Task: estimate the BEEF-vdW result for tin on the yttrium site (Sn_Y) in yttrium ruthenate pyrochlore (1 in 8) (remark: doubtful: the cells may be in different spin or electronic states, so their differences needn't come from the stated change).
Answer: average DOS within approximately ±0.4 eV of the Fermi level 0.407 states/eV per atom, degree of spin polarisation around EF -3.04 %, total spin magnetic moment of the cell 0.262 Bohr magnetons and largest local magnetic moment (spin contribution) 1.360 Bohr magnetons

Q: What does DFT-r2SCAN give for monoclinic Nb2Rh5Pt5 (#12)?
A: The lattice parameter a is 11.65 Å, the b lattice parameter is 3.889 Å, the lattice parameter c is 8.750 Å, the ρ is 15.58 g/cm^3, the nearest-neighbor distance averaged over all atoms is 2.707 Å and the conventional-cell β is 115.7 degrees.